Formula  Symmetry  Case  Functional  Remark  Result
copper (Cu)  Fm-3m, cubic  (111) cleavage through a layer of substitutional Li on Cu sites, Li coverage 4.52 atoms nm⁻² or 1 per 4 primitive 1×1 cells, no net cell charge, cleavage through a 2.06 Å interlayer gap  r²SCAN  -  unrelaxed separation energy at an opening displacement of 0.25 Å 0.243 J m⁻²; unrelaxed separation energy at an opening displacement of 0.45 Å 0.626 J m⁻²; unrelaxed separation energy at an opening displacement of 0.52 Å 0.770 J m⁻²; unrelaxed separation energy at an opening displacement of 0.65 Å 1.035 J m⁻²; unrelaxed separation energy at an opening displacement of 0.9 Å 1.500 J m⁻²; unrelaxed separation energy at an opening displacement of 1.4 Å 2.177 J m⁻²
a free-standing (111) film of 5 cation layers cut from polar orthorhombic (Pca21) HfO2  -  polar axis c, with 2 H2O taken up on each face per 45 Å² cell  one-shot HSE06 on r2SCAN+rVV10 orbitals and geometries  not checked against measurements; includes the effect of the field from its faces' net charge  surface excess energy per unit area relative to the parent crystal and gaseous H2O at 0 K, averaged over both sides 0.451 J m⁻²; energy measured from the monoclinic (P21/c) bulk and a reservoir of free H2O at 0 K 198.2 meV per cation
an O vacancy near the interface of amorphous Al2O3 on amorphous InGaZnO4  -  2.4 Å into the amorphous InGaZnO4 from interface 1, total charge +1, reaction: H in the O vacancy → the vacancy + H on a nearby anion  HSE  one path at one site in one model; the reactants have a lower arrangement; the products have a lower arrangement; not checked against measurements  total-energy change from initial to final state 0.16 eV
single gas-phase pair of neutral N and Co atoms  -  lowest potential curve found, separated-atom asymptote set to zero  scalar-relativistic r2SCAN  not checked against measurements  pair potential V(r) at r = 0.4 Å 764.0 eV; pair potential V(r) at r = 0.45 Å 547.0 eV; pair potential V(r) at r = 0.5 Å 386.6 eV
zinc-blende ZnTe  -  Mo_i, μi = μi(pure element) for every species  r2SCAN+rVV10 with HSE06 band edges  a lower state may be missing; not checked against measurements  formation energy with the Fermi level at midgap 3.94 eV; favoured charge state with the Fermi energy at the middle of the band gap 1 e
OH-terminated amorphous Al2O3 (7.2 OH nm⁻²)  -  reaction O-H* + MoCl5 → O-MoCl4* + HCl at a full inhibitor layer of hexanethiol (bound by HexSH + OH* → C6H13S* + H2O; 4.5 per nm²), supercell area 1.11 nm², p_gas = 10 Pa  transition-state theory on rev-vdW-DF2//r2SCAN+rVV10  not checked against measurements; from a constrained structure, not a true saddle; one patch of a glass that a learned potential made; the slab has a lower form; with estimated vibrations  lg(k/s⁻¹) for the reaction starting from the adsorbed state, 400 °C -6.0
gaseous TaCl5(C2H4)  -  name: pentachloro(ethylene)tantalum  PBE0-D3(BJ)//ωB97X-D3(BJ)  not checked against measurements  vertical ionization potential 10.29 eV; adiabatic ionization potential with rearrangement of the cation 9.11 eV; vertical electron affinity (VEA) 2.22 eV; adiabatic electron affinity (AEA) 2.71 eV; vertical photodetachment energy of the anion 3.32 eV
β-silicon nitride  -  Zr_Si, charge -1, spin 1/2, about Cs symmetry, nucleus: N with 3 Si at 1.73 to 1.76 Å, 3.16 Å from the atom with the most spin  PBEsol on HSE06 geometries  -  isotropic part of the nitrogen-14 hyperfine tensor 23.6 MHz; b(¹⁴N) in A∥ = a + 2b 1.25 MHz; ¹⁴N nuclear quadrupole coupling constant -2.00 MHz; spin density integrated over the atom's Voronoi cell 0.049 electrons
Cr on W's site beside an adatom of H in free-standing monolayer 2H-WS2  -  -  rev-vdW-DF2  not checked against measurements  pairing energy (neutral defects, isolated defects minus complex) 0.72 eV
TiN(001)–amorphous HfO2–TiN(001) junction  -  added O atom (bonded to 5 Ti at 2.05 to 2.26 Å; in the electrode's outer plane) at O on N's site (in the electrode's outer plane) in a stack  LAK ΔSCF on r2SCAN geometries  atoms' shifts narrowly missed their lab check; one small model of the interface; the stack has a lower, rebuilt form; the oxide's binding energies are probably too high  Fermi-level-referenced O 1s binding energy (calibrated with one measured line) 530.71 eV
TiO2 in its rutile form  -  (111) epilayer, in-plane strain ε∥ = +2%, space group C2, rutile prototype axes a ≤ b  r2SCAN+rVV10  this method missed its lab check; functionals give different space groups; r2SCAN+rVV10 missed a lab check of how strain shifts anatase's soft mode; undoped rutile TiO2 comes out much too soft  soft-mode frequency (E ∥ a) 73 1/cm; polar soft-mode frequency ωSM along b 73 1/cm; wavenumber of the soft transverse optical phonon polarised along c 73 1/cm; a-axis soft-mode contribution normalized to the a-axis ionic dielectric constant 0.36; soft-mode share of the b-axis lattice permittivity 0.36; Δε_soft/ε_ion along c 0.20
amorphous In-Ga oxide (In:Ga = 3:1)  -  O atom (bonded to 2 In and 1 Ga; 2.70 Å from the defect) at an O vacancy (charge +2; the missing O was bonded to 2 In and 1 Ga; nearest metals In at 2.4 Å, In at 2.5 Å, Ga at 3.0 Å, In at 3.2 Å and Ga at 3.4 Å)  r²SCAN  such values missed their lab check; a learned potential made the glass  ¹⁷O NMR quadrupolar coupling parameter C_Q 5.72 MHz; electric field gradient asymmetry parameter 0.27
C at the Σ17 (530)[001] symmetric tilt grain boundary in bcc Mo  -  interstitial, 3.46 solute atoms per nm²  r2SCAN + Landauer transport  this method missed its lab check on pure metals' clean boundaries; the solute changed the boundary's structure; may not be converged  impurity-induced excess boundary resistance (resistance × area) -0.030 fΩ m²; area-specific resistance 0.831 fΩ m²; mean electron reflectance 49.9 %; areal Landauer conductance 0.6009 ×10¹⁵ S/m²
diamond cubic silicon  -  Ru_Si, with 1 × 10²⁰ cm⁻³ of charge-neutral defects  PBEsol (partly with r2SCAN force constants) + T-matrix and Boltzmann transport  the same calculation in r2SCAN missed its lab check; from a small supercell, whose images affect the defect strongly  lattice thermal conductivity at 300 K with defect scattering from the mass difference only 71.5 W/(m·K); κL (300 K, defect IFC perturbation only) 102 W/(m·K)
an isolated pair of neutral I and Cs atoms  -  lowest electronic state found  scalar-relativistic r2SCAN  -  splitting between the two lowest-energy electron configurations found (R = 1.2 Å) 0.59 eV; splitting between the two lowest-energy electron configurations found (R = 1.3 Å) 0.54 eV; splitting between the two lowest-energy electron configurations found (R = 1.4 Å) 0.05 eV; splitting between the two lowest-energy electron configurations found (R = 1.5 Å) 0.44 eV; splitting between the two lowest-energy electron configurations found (R = 1.6 Å) 0.55 eV; splitting between the two lowest-energy electron configurations found (R = 2 Å) 0.90 eV
perovskite SrTiO3 with 2 N substituting for O and 1 O vacancy per 8 formula units  -  stress-free P1 cell, most stable ordering found, pseudocubic frame with a ≤ b ≤ c  GGA-PBEsol  the same calculation in PBEsol on the r2SCAN+rVV10 structure missed its lab check  electronic dielectric constant along a 6.21; high-frequency dielectric constant along b 6.26; high-frequency dielectric constant along c 6.42
loss of Cl⁻ from OsOCl3 on gas-phase electron attachment to leave neutral OsOCl2  -  -  ωB97M-V//ωB97X-D3(BJ)  not checked against measurements  0 K thermochemical threshold energy -1.11 eV
single gas-phase pair of neutral P and Rb atoms  -  spin-polarized (unrestricted), lowest state found  scalar-relativistic r2SCAN  -  ⟨S²⟩ value at R = 1.8 Å 0.00; ⟨S²⟩ value at R = 2 Å 0.00; ⟨S²⟩ value at R = 2.2 Å 2.01; ⟨S²⟩ value at R = 2.4 Å 2.01; ⟨S²⟩ value at R = 2.6 Å 2.01
non-crystalline silicon oxycarbide containing 9 atom % C but no H (simulation cell Si42C10O64)  -  one CO2 molecule, most stable site in a single supercell, center 2.9 Å from the nearest unperturbed host atom, shortest guest–host distance d(C–O) = 2.90 Å  rev-vdW-DF2 on r2SCAN+rVV10 geometries  not checked against measurements; the glass is a bond-switching model; for the intact gas, which may also react with the glass  dissolution energy (referenced to the free gas, negative if favorable) -0.49 eV
an isolated pair of neutral Sc and Ba atoms  -  lowest electronic state found, relative to the separate atoms  scalar-relativistic MP2  not checked against measurements; less sure, as one determinant describes the pair poorly  pair potential V(r) at r = 2 Å 5.005 eV; pair potential V(r) at r = 2.2 Å 2.772 eV; pair potential V(r) at r = 2.4 Å 1.563 eV
elementary step cyclo[C(C(CH)(CH2))CCHC(CH2)CHCH]* + O* -> cyclo[C(C(C)(CH2))CCHC(CH2)CHCH]* + OH* on the Ru(10-15) surface  -  -  harmonic transition-state theory on RPBE//rev-vdW-DF2  -  log10 k_fwd (s⁻¹ per site, unit coverages) at 200 °C -3.9; log10 k_fwd (s⁻¹ per site, unit coverages) at 300 °C -0.9; log10 k_fwd (s⁻¹ per site, unit coverages) at 400 °C 1.2; log10 of the backward rate constant in site⁻¹ s⁻¹ at 300 °C and unit coverages -0.6
the aqueous cleavage of the Si-O bond of Si(CH3)3-OSiH3 (a cluster model of a low-k organosilicate) by water (helped by ethylenediamine)  -  3 further explicit waters, etchant at 1 mol/L, associative path  ωB97M-V/C-PCM//B3LYP-D4  this method missed its lab check  free energy of the pre-reaction complex with respect to the isolated reactants at 25 °C 28.2 kJ/mol; ΔG at 25 °C from the separated reactants to the first transition state (Si–O bond formation with hydrogen transfer) 91.8 kJ/mol; free energy ΔG of the reaction intermediate referenced to infinitely separated reactants (adduct, 25 °C) 84.6 kJ/mol; ΔG(isolated reactants → transition state 2) for cleavage of the Si–O bond at 25 °C 91.3 kJ/mol; relative Gibbs energy of the post-reaction complex (25 °C, separated reactants as zero) 35.5 kJ/mol
N2O/a-InGaZnO4 with 6.9 surface OH groups per nm²  -  molecular adsorption, coverage 0.86 nm⁻²  HSE06-D3//r2SCAN+rVV10  not checked against measurements; one small patch, and a learned potential made the glass; the surface is metastable, as it has a lower form  adsorption energy, defined as E(adsorbate/surface) − E(surface) − E(free adsorbate) -0.37 eV
unsupported 8-cation-layer (101) slab cleaved from ferroelectric o-Hf0.5Zr0.5O2 (Pca21)  -  polarized along c, alternating planes of hafnium and zirconium, F⁻ attached to the positive face and fluorine substituted for oxygen on the negative face, 2 of each per 37 Å²  HSE06 on r2SCAN+rVV10 geometries  not checked against measurements  bulk energy of the parent phase with respect to monoclinic P21/c bulk 66.5 meV per cation
interfacial P in the Cu(111)/N-TaN(0001) coincidence interface (N-terminated TaN, WC structure type)  -  solute coverage 1 atom per 0.66 nm², 4:3 coincidence cell, 30° rotation, TaN strained -0.6% and -0.6%  r²SCAN  this method missed its lab check; an idealized interface, with no sites tried inside the TaN; the fracture surfaces are metastable  Rice-Wang change in cleavage work per impurity atom (negative when embrittling), impurity left on the TaN side of the cleaved interface -1.00 eV; ΔW_sep (solute on the TaN fracture surface) -0.24 J m⁻²
alpha-gallium(III) oxide  R-3c, rhombohedral  Cu_Ga  DD-RSH-CAM  -  dNN(Cu–O) at q = +2 1.91 Å; displacement of Cu from the lattice site in charge state +2 0.26 Å; dNN(Cu–O) at q = +1 1.93 Å; displacement of Cu from the lattice site in charge state +1 0.18 Å; dNN(Cu–O) at q = 0 1.95 Å; displacement of Cu from the lattice site in charge state 0 0.08 Å
amorphous indium gallium zinc oxide with an atomic ratio of In:Ga:Zn = 1:3:6  -  Zn atom (bonded to 4 O at 1.94 to 2.05 Å), undefected host, quenched structure no. 4  HSE06 on r2SCAN geometries  such values missed their lab check; a learned potential made the glass  electric quadrupole interaction constant C_Q(⁶⁷Zn) 17.5 MHz
amorphous In-Ga-Zn oxide (In:Ga:Zn = 4:2:3)  -  O atom (neighbours Ga at 1.85 Å (which has 4 O), Zn at 2.09 Å (5 O), In at 2.11 Å (6 O), Ga at 2.32 Å (5 O)), defect-free, quenched sample 1, 1 eV broadening, energy scale calibrated to ZnO's measured peak  r2SCAN with half a core hole  not checked against measurements; a learned potential made the glass  O K-edge absorption cross section at the 1st of 3 peaks 1.01 Mb; σ_peak (O K-edge, 2nd of 3 peaks) 0.95 Mb; O K-edge XANES peak cross-section (peak 3 of 3) 0.93 Mb
SiMe3(NMe2) adsorbed on amorphous Si2N2O with 1.7 NH2, 3.4 OH and 3.4 NH per nm²  -  coverage 0.85 per nm², intact  r2SCAN+rVV10  one small patch, and a learned potential made the glass; the surface is metastable, as it has a lower form  smallest H-acceptor separation among surface-donated O-H···N hydrogen bonds 1.78 Å; maximum adsorption-induced Si–N bond length change 0.024 Å; maximum adsorption-induced C–N bond length change 0.015 Å; maximum adsorption-induced Si–C bond length change -0.010 Å
gas-phase reaction AsMe2(nPr) → AsMe2 + nPr  -  -  r2SCAN-D4//PBE0-D3(BJ)  -  bond-breaking enthalpy at 298 K 237.6 kJ/mol
Pd5As  C2/m, monoclinic  r2SCAN-relaxed structure, a < b < c  LAK + Boltzmann transport with a constant mean free path  the same calculation in r2SCAN missed its lab check  apparent carrier density 1/(e·abs(⟨RH⟩)) at 295 K 9.65 ×10²² cm⁻³; Hall mobility at 295 K normalized to a 1 nm mean free path 0.413 cm² V⁻¹ s⁻¹
hydrogenated amorphous silicon nitride (SiN:H) with 20% H (modelled as Si44N62H26)  -  reaction Si-N + H2O → Si-OH + H-N of one molecule with one Si-N bond, at one 1.76 Å bond picked as typical, with the attacked Si bonded to 4 N, and the leaving N to 3 Si at angles of 120° and 122° to the bond  transition-state theory on r2SCAN+rVV10  not checked against measurements; the glass is a bond-switching model; may be several orders of magnitude too high; the attacked bond doesn't fully break; no tunnelling or back reaction  base-10 logarithm of the unimolecular rate constant in s⁻¹ for reaction of the pre-reactive complex at 25 °C -22.5; log10(r/s⁻¹) for the per-bond rate r at 25 °C and an equilibrium gas pressure of 1 bar -25.9